Computed values

L12 Pt₃In, uniaxial strain ε = +0.75% along [111] | PET-OMAD-S (machine-learned potential) | wavenumber of the lowest-lying optical phonon at the Brillouin zone centre (negative if imaginary): 105.0 cm⁻¹
α-Bi₂SeO₅, (001) biaxial strain, ε = +3% | M06-HF | calculated bandgap: 10.45 eV
MgZn₂Se₃ in #36 | LDA (remark: doubtful: it includes the strain energy of another functional's geometry) | formation energy from the elements: -0.84 eV per atom
InAl₆N₇ in #160 | GGA-PBEsol | electron band mass: 0.37 m₀